{"compound": "Ca2Al3GaSe8", "space_group": "Pm, monoclinic", "method": "hybrid DFT (HSE06)", "mean distance d_avg of the 8 nearest atoms from the Ca site [Å]": 3.178}
{"compound": "Ca2HfBiO6", "space_group": "P21/c, monoclinic", "method": "DFT-PBEsol", "mean distance d_avg of the 8 nearest atoms from the Ca site [Å]": 2.573}